Simulation summary

Ca2BiTaO6 (Pmm2, No. 25); DFT (PBEsol) (remark: doubtful: it includes the strain energy of another functional's geometry); ΔE_f: -2.40 eV atom⁻¹
Y2InN3 (P-3m1, No. 164); PET-OMat-S (machine-learned potential); ΔE_f: -1.11 eV atom⁻¹
Zr6CoGa2 (P-62m, No. 189); r2SCAN+rVV10 (remark: doubtful: it includes the strain energy of another functional's geometry); ΔE_f: -0.43 eV atom⁻¹
VWO5 (Pmn2_1, No. 31); DFT (PBE) (remark: doubtful: it includes the strain energy of another functional's geometry); ΔE_f: -2.23 eV atom⁻¹